DFT results

1. near-interface O vacancy with N incorporated in an amorphous Al2O3/bixbyite In2O3(001) stack, in bixbyite In2O3, 2.4 Å from interface 1: TASK (remark: one site in one model; shallow levels aren't counted) stable charge with the Fermi level at the VBM of bixbyite In2O3 3 e, stable charge with the Fermi level at the CBM of bixbyite In2O3 -1 e